Simulation summary

Formula; Method; Remark; ΔEr (each adsorbed species calculated separately) [eV]
the reaction CH3CH2CH3* → CH3CH2CH2* + H* on Mo(111); RPBE//rev-vdW-DF2; not checked against measurements; -0.01